An ultrathin sheet of Ga2TeSe in R3m (2 layers) was studied in SevenNet-0+D3(BJ) (machine-learned potential), where its cleavage energy Ecl equals 0.3 J/m2. Within PET-OMat-S+D3(BJ) (machine-learned potential), a sheet of WSeTe in P-3m1 (3 layers) is found to have a cleavage energy Ecl of 0.6 J/m2. Within optB88-vdW, an ultrathin sheet of HfTaS2Se2 in Pm (1 layer) is found to have a cleavage energy Ecl of 0.5 J/m2. An ultrathin sheet of GeTe3S in Cm (1 layer) was studied in rev-vdW-DF2, where its cleavage energy Ecl equals 0.4 J/m2. An ultrathin sheet of ZnGeBr6 in R3 (1 layer) was studied in PBE+D3(BJ), where its cleavage energy Ecl equals 0.2 J/m2. An ultrathin sheet of NbSnS4 in P2/m (2 layers) was studied in PBE+D3(BJ), where its cleavage energy Ecl equals 0.4 J/m2. Within PET-MAD-S 1.6+D3(BJ) (machine-learned potential), an ultrathin sheet of α-titanium nitride iodide in Pmmn (2 layers) is found to have a cleavage energy Ecl of 0.4 J/m2. Within PBE+D3(BJ), a sheet of gamma-GaSe in R3m (3 layers) is found to have a cleavage energy Ecl of 0.3 J/m2.